With DFT-r2SCAN, we obtain for Mo2N [I41/amd] a shear modulus of elasticity of 92 GPa and a Young's modulus E of 252 GPa. Experimentally, Mo2N (fcc, Fm-3m) has a Young's modulus of 401 GPa (film, nanoindentation).